Simulation summary

HSE predicts that Sr6Co2C6P5N (space group Pm) has a mean distance from N to its nearest neighbour of 1.205 Å and a mean distance from P to its nearest neighbour of 1.676 Å.